- hydroxylated (111) surface of MgO with a bridging OH coverage of 13.1 nm⁻², surface Mg atom (bonded to 5 O, and to O of the adsorbate; 1.1 Å below the adsorbate-free surface's top heavy atom; one of 3 alike) beside the adsorbed product of the step OH* + MeSO3H → O3SMe* + H2O, adsorbate coverage of 1.09 per nm²: r2SCAN+rVV10 (remark: the product may have lower forms) minimum bond distance r_min(Mg–O) 1.99 angstrom, d_max(Mg–O) 2.08 angstrom, distance from surface Mg to the bonded O atom of the adsorbate 2.26 angstrom